First-principles data

According to PBEsol on rescaled r2SCAN geometries, cleavage along a (100) plane doped with Mg at Mo sites in Mo (molybdenum) in Im-3m (2.52 Mg atoms/nm² (1 per 4 primitive surface cells), charge-neutral supercell, cleaved between atomic layers 1.58 Å apart) (remark: the same calculation in r2SCAN missed its lab check; may be of another magnetic state) has a change in relaxed ideal work of fracture per Mg atom (energy at the new surface minus that in the bulk, negative if embrittling) of -2.46 eV and a relative change in relaxed cleavage energy compared with the pristine crystal of -14.2 %.